formula & system & theory & remark & segregation energy relative to the film midplane, with E_seg < 0 meaning segregation is favourable [eV per Zn] \\
\hline
a free-standing (001) film of 6 cation layers cut from polar orthorhombic (Pca21) Hf0.5Zr0.5O2 & polar axis c, Hf and Zr in alternate planes, 1×2 cell, with 2 × (OH⁻ added on the positive face and H⁺ added on the negative face), doped with 1 Zn for Hf and 1 O vacancy per 53 Å² cell, dopants in the outermost cation layer at the polarization's positive face & PBEsol on r²SCAN+rVV10 geometries & the same calculation in r2SCAN+rVV10 missed its lab check; the doped film is only metastable; the doped film is only metastable with the dopants in the middle; includes a rearrangement of a face with the dopants in the middle & -0.759 \\